DFT results

Calculations on Sr₂PtO₄ (space group No. 64) with r²SCAN yield a field gradient Vzz (Sr) of -7.56 ×10²¹ V/m², a field gradient's asymmetry (Sr) of 0.67, a quadrupole coupling size (Sr) of 55.8 MHz and a highest NQR line (Sr) of 8.95 MHz.
Calculations on Pd₈AuBi₂ (space group No. 12) with r²SCAN yield an electrons per atom (filled shells, Bi 6p) of 3.0 and a band centre from the Fermi level (filled shells, Bi 6p) of -4.14 eV.